{"formula": "B2 ruthenium aluminide", "case": "wavelength: 800, thickness: 10", "xc": "PBEsol, from the optical spectrum", "conduction-electron plasma energy [eV]": 7.87}
{"formula": "monoclinic yttrium oxytungstate", "xc": "DFT-r2SCAN", "effective mass of electrons [m0]": 5.53}
{"formula": "tetragonal HfCuGeAs", "sg": "P4/nmm, no. 129", "xc": "DFT-HSE06", "computed band gap [eV]": 0.00}
{"formula": "MoNiP8", "sg": "P-31c", "xc": "DFT-r2SCAN", "width of the hyperbolic energy window [eV]": 0.00, "C* value in CIELAB colour space": 2, "lightness L*": 76, "colour coordinate a*": 1, "CIE 1976 colour parameter b*": 1, "integrated solar absorptance A_sol of an optically flat surface [%]": 48}